{"formula": "monoclinic Ti5Sn2", "sg": "C2/m", "case": "neutral tin vacancy, 28-atom cell, Sn-rich", "xc": "r²SCAN", "E_form [eV]": 3.57}
{"formula": "HgZnSTe", "sg": "P3m1", "case": "neutral Te vacancy (site 3 of 3), 36-atom cell", "xc": "r²SCAN", "mean outward NN displacement Δr around the defect [Å]": -0.446, "largest displacement of a host atom [Å]": 0.767}
{"formula": "(0001) rhombohedral Pd2CuSn4 surface", "sg": "R-3m", "case": "9.0 Å film", "xc": "GGA-PBEsol", "WF [eV]": 4.13}
{"formula": "cubic Sc6Sn2O", "sg": "Fm-3m", "xc": "LDA", "near-Fermi-level density of states (DOS, window half-width ≈ 0.2 eV) [states/eV per atom]": 1.269}
{"formula": "(010) orthorhombic Nb3B4 surface", "sg": "Immm", "case": "4.9 Å film", "lab value": "bulk Nb3B4 (Immm): band gap = 0 eV (metallic, no gap)", "xc": "GGA-PBEsol", "theoretical band gap [eV]": 0.00}
{"formula": "monoclinic ordered SnGe0.5Si1.5N4", "sg": "Cc", "xc": "LDA", "ΔE_mix vs. Cc Ge3Si3N8 and Cc Sn3Si3N8 [meV per atom]": -23.16}
{"formula": "(110) orthorhombic CaPtH4 surface", "sg": "Immm", "case": "12.0 Å film", "xc": "HSE", "theoretical direct band gap [eV]": 3.155}
{"formula": "tetragonal Hf2CoCu", "sg": "P4/mmm", "xc": "r²SCAN", "a-axis lattice constant [Å]": 3.180, "unit-cell parameter c [Å]": 6.418, "mass density [g cm⁻³]": 12.27, "average nearest-neighbor distance [Å]": 2.754, "average nearest-neighbor distance around Cu (CN = 14) [Å]": 2.956}
{"formula": "monoclinic Ca2CrTaO6", "sg": "C2/m", "case": "nickel substituting for chromium, 1 in 4", "xc": "r²SCAN", "remark": "not the ground state", "total magnetic moment per cell [μ_B]": 10, "highest spin moment of any atom [μ_B]": 2.393}
{"formula": "tetragonal WSi", "sg": "P4/nmm", "case": "arsenic substituting for silicon, 1 in 16", "xc": "PET-OMAD-S (machine-learned potential)", "substitution energy [eV]": 0.76}
{"formula": "tetragonal CrCoIr2", "sg": "P4/mmm", "xc": "MACE-MPA-0 (machine-learned potential)", "compression modulus [GPa]": 280}
{"formula": "La4Ag3Sn", "sg": "I4/mmm", "case": "(100) surface, 13.5 Å film", "xc": "r²SCAN", "near-Fermi-level density of states (DOS, window half-width ≈ 0.2 eV) [states/eV per atom]": 1.014}
{"formula": "Al2PAs", "sg": "R3m", "case": "neutral As vacancy (site 4 of 4), 48-atom cell, from the pure elements", "xc": "MACE-MPA-0 (machine-learned potential)", "E_form [eV]": 3.26}
{"formula": "hexagonal Sr3IrN3", "sg": "P63/m", "xc": "r2SCAN+D3(BJ)", "cell volume per atom [Å^3/atom]": 19.1}
{"formula": "(001) monoclinic FeSbTe surface", "sg": "P21/c", "case": "17.6 Å film", "xc": "GGA-PBEsol", "surface formation energy [J/m2]": 0.93}
{"formula": "(100) monoclinic Pt6Ni5Al surface", "sg": "C2/m", "case": "6.5 Å film", "xc": "r²SCAN", "remark": "doubtful: it includes the strain energy of another functional's geometry", "surface formation energy [J/m2]": 1.73}
{"formula": "(100) tetragonal SrNbNO2 surface", "sg": "I4cm", "case": "11.1 Å film", "xc": "GGA-PBEsol", "IP [eV]": 4.87}
{"formula": "(010) monoclinic Ga2AlNAs2 surface", "sg": "Cm", "case": "7.5 Å film", "xc": "r²SCAN", "IP [eV]": 5.43}
{"formula": "monoclinic Pd4BiP", "sg": "Cm", "xc": "AM05", "remark": "doubtful: it includes the strain energy of another functional's geometry", "enthalpy of formation [eV per atom]": -0.31}
{"formula": "orthorhombic La2CN3Cl", "sg": "Cmmm", "case": "neutral chlorine vacancy, 28-atom cell, from the pure elements", "xc": "r2SCAN+rVV10", "E_form [eV]": 4.97}
{"formula": "orthorhombic Zr10Ga2CdIn3", "sg": "Fmm2", "xc": "GGA-PBEsol", "near-Fermi-level density of states (DOS, window half-width ≈ 0.4 eV) [states/eV per atom]": 1.110, "ΔE_mix vs. I4/mcm Zr5GaCd2 and I4/mcm Zr5GaIn2 [meV per atom]": -0.281}
{"formula": "rhombohedral ordered Ga2.5Al0.5N2P", "sg": "R3", "case": "iron substituting for gallium (next to 4 N), 1 in 10", "xc": "HSE", "theoretical widest gap in the density of states around EF [eV]": 1.508, "theoretical E_LUMO − E_HOMO [eV]": 1.508, "total magnetic moment per cell [μ_B]": 5, "highest spin moment of any atom [μ_B]": 4.045}
{"formula": "Li2B2SeS3", "sg": "C2", "xc": "MACE-MPA-0 (machine-learned potential)", "modulus of rigidity (Hill average) [GPa]": 34.50, "VRH Young's modulus [GPa]": 88.86, "frequency of the highest optical mode at Γ in the computed cell [cm^-1]": 651.9, "ΔE_mix vs. I-42d LiBSe2 and I-42d LiBS2 [meV per atom]": 6.852, "Poisson's ratio (Hill)": 0.288, "polycrystalline longitudinal sound velocity [km/s]": 6.420}
{"formula": "(001) orthorhombic SrPb2F6 surface", "sg": "Immm", "case": "6.2 Å film", "xc": "SevenNet-l3i5+D3(BJ) (machine-learned potential)", "surface formation energy [J/m2]": 0.48}